First-principles data

Calculations on O-site F (F_O) (site 2 of 2) in BaNi2V2O8 (barium nickel vanadate) (space group R-3, #148) (1 in 32) with r²SCAN yield a total spin moment ms of the cell of 1 μ_B and a highest spin magnetic moment among all atomic sites of 1.641 μ_B.
Calculations on Sn-site Bi (BiSn) in SnGeSi2O8 (space group P2, #3) (1 in 4) with r²SCAN+rVV10 yield a total spin moment ms of the cell of 1 μ_B and a highest spin magnetic moment among all atomic sites of 0.139 μ_B.
Calculations on Se-site Bi (BiSe) in Zn3S2Se (space group P3m1, #156) (1 in 4) with PBEsol (remark: doubtful: the moment doesn't fit the electron count, so bands are partly filled on this k-mesh) yield a total spin moment ms of the cell of 0.556 μ_B and a highest spin magnetic moment among all atomic sites of 0.120 μ_B.
With PBEsol, we obtain for the neutral In vacancy (VIn) (site 1 of 8) in In8P7Sb (space group R3m, #160) (48-atom cell) (remark: doubtful: the moment doesn't fit the electron count, so bands are partly filled on this k-mesh) a total spin moment ms of the cell of 0.773 μ_B and a highest spin magnetic moment among all atomic sites of 0.134 μ_B.
With SOGGA, we obtain for Mo-site Bi (BiMo) in HfMoO4 (space group I41/amd, #141) (1 in 4) a total spin moment ms of the cell of 5 μ_B and a highest spin magnetic moment among all atomic sites of 1.501 μ_B.
Calculations on Ga-site Cd (CdGa) (site 2 of 3) in Cu4Ga3AlO8 (space group P2/m, #10) (1 in 6) with r²SCAN+D3(BJ) yield a total spin moment ms of the cell of 1 μ_B and a highest spin magnetic moment among all atomic sites of 0.119 μ_B.
With r²SCAN+rVV10, we obtain for As substituting for Sn in SnC2O4 (space group C2/c) (1 in 6) a total spin moment ms of the cell of 1 μ_B and a highest spin magnetic moment among all atomic sites of 0.056 μ_B.
With PBEsol, we obtain for the neutral Cl vacancy (VCl) in ReOCl4 (space group I4, #79) (30-atom cell) a total spin moment ms of the cell of 6 μ_B and a highest spin magnetic moment among all atomic sites of 1.297 μ_B.